Computed values

compound; case; theory; remark; result
HCl-induced splitting of GeF3-OGe(OH)3 (GeO2 model cluster) at its Ge–O bond under aqueous conditions; associative mechanism, 3 additional explicit waters, preformed etchant complex at 1 mol/L; r2SCAN-D4/SMD//B3LYP-D4; "this method missed its lab check; in ωB97M-V/SMD it lies below a neighboring minimum, so is no barrier from that side"; G_rel of the 3rd TS (H transfer, T = 25 °C, zero at separated reactants) -45.3 kJ mol⁻¹
aqueous cleavage of the Si-H bond of SiH-H on an edge of a ten-atom cage cut from silicon and capped with H, as on a (100) face (a cluster model of silicon) by OH⁻; associative pathway, 3 additional explicit waters, etchant concentration 1 mol/L; ωB97M-V/SMD//B3LYP-D4; "this method missed its lab check; in ωB97M-V/SMD it lies below a neighboring minimum, so is no barrier from that side"; G_rel of the 3rd TS (H transfer, T = 25 °C, zero at separated reactants) 47.9 kJ mol⁻¹
HF2⁻-mediated Si–N bond breaking in the Si(NHSiH3)(NH2)2-NHSiH3 cluster model of silicon nitride in water; associative pathway, 3 additional explicit waters, etchant concentration 1 mol/L; ωB97M-V/C-PCM//B3LYP-D4; "this method missed its lab check; in ωB97M-V/SMD it lies below a neighboring minimum, so is no barrier from that side"; G_rel of the 3rd TS (H transfer, T = 25 °C, zero at separated reactants) 48.6 kJ mol⁻¹
the aqueous cleavage of the Si-N bond of Si(NH2)F2-NHSiH3 (a cluster model of silicon nitride) by HF2⁻; 3 further explicit waters, etchant at 1 mol/L, associative path; LC-ωPBE-D3(BJ)/SMD//B3LYP-D4; "this method missed its lab check; no saddle was found, so a constrained structure stands in for it"; relative Gibbs energy of TS3 (Si-N scission, 25 °C, separated reactants = 0) 26.7 kJ mol⁻¹